Calculated properties

Q: What does LDA give for BaMg2PNO8 (P3) (remark: doubtful: the cell and its end members may not have kept one structure)?
A: The energy of mixing from BaMg2P2O8 and BaMg2N2O8 in the P-3 structure is 14.67 meV/atom.